Simulation summary

3C-SiC (#216), Au_C center, [defect] = 1×10²⁰ cm⁻³, q = +3, ignoring scattering from mobile carriers by PBEsol (partly with r2SCAN force constants) + T-matrix and Boltzmann transport (remark: the same calculation in r2SCAN missed its lab check on dopants that give free carriers; the defect's scattering is probably a little low; from a small supercell, whose images affect the defect strongly) -> lattice thermal conductivity κ_L at 300 K including only the force-constant perturbation of the defect 238 W/m-K
wurtzite AlN (P63mc), Au on Al's site, charge -2, no free-carrier scattering, 1e20 defects/cm³ by HSE06 (partly with r2SCAN force constants) + T-matrix and Boltzmann transport (remark: the same calculation in r2SCAN missed its lab check on dopants that give free carriers; the defect's scattering is probably a little low; may not be converged in the phonon mesh; from a small supercell, whose images affect the defect strongly) -> 300 K lattice thermal conductivity k_⊥c 118 W/m-K, κ_ph(300 K) along c 114 W/m-K